{"compound": "As2In5P3", "space_group": "R3m", "system": "under 1.5 GPa pressure", "method": "GFN1-xTB (tight binding)", "volume [Å³/atom]": 26.5}
{"compound": "Hf2MoCN2", "space_group": "P3m1", "method": "DFT (PBEsol)", "density of states within about 0.2 eV of the Fermi level [states/eV per atom]": 0.371}
{"compound": "AgBiSbCl", "space_group": "R3m", "system": "at 1 GPa", "method": "DFT (PBE)", "volume [Å³/atom]": 33.6}
{"compound": "Co3Ni3S4Sn4", "space_group": "Cm", "system": "+1.6% equibiaxial strain in (001), other strain components zero", "method": "PET-OMat-S (machine-learned potential)", "energy relative to the unstrained cell [meV/atom]": 4.702, "mean in-plane stress, positive in tension [GPa]": 2.758}
{"compound": "O2RuS2Sr2", "space_group": "I4/mmm", "system": "(110) plane strained biaxially by -0.75%", "method": "WC", "magnetic moment [μB/atom]": 0.26}
{"compound": "CuCrNbO4", "space_group": "C2221", "method": "PBE+U", "magnetic moment [μB/atom]": 0.00}
{"compound": "CaNaO2", "space_group": "P4/mmm", "method": "PBE+D4", "remark": "doubtful", "density of states within about 0.4 eV of the Fermi level [states/eV per atom]": 1.069, "highest zone-centre vibration of the computed cell [cm⁻¹]": 458.4}
{"compound": "GeO6Si2", "space_group": "C222", "system": "ε_[001] = +3%, uniaxial", "method": "DFT (PBE)", "electron effective mass [m_e]": 0.54}
{"compound": "Ba2SbTaO6", "space_group": "Fm-3m", "method": "DFT-LDA", "lattice constant a [Å]": 8.416, "density [g/cm³]": 7.503, "mean distance to the nearest neighbour [Å]": 2.201}
{"compound": "ClCs", "space_group": "Pm-3m", "system": "-4.5% equibiaxial strain in (110), other strain components zero", "method": "DFT (PBEsol)", "computed smallest direct gap [eV]": 4.838, "measured": "unstrained ClCs (ClCs type, Pm-3m): band gap = 8.3 eV (mostly low-temperature values)"}
{"compound": "C4Hf3NZr2", "space_group": "Cm", "system": "(100) plane strained biaxially by -2%", "method": "DFT (PBEsol)", "remark": "doubtful", "energy relative to the unstrained cell [meV/atom]": 18.32}
{"compound": "Y3Sc2Al2N7", "space_group": "R3m", "system": "-1% biaxial strain in the (0001) plane", "method": "DFT (PBE)", "lattice constant a [Å]": 3.218, "lattice constant c [Å]": 55.40, "density [g/cm³]": 5.100, "mean distance to the nearest neighbour [Å]": 2.253, "shortest distance from Y to its first shell of neighbours [Å]": 2.358, "longest distance from Y to its first shell of neighbours [Å]": 2.369}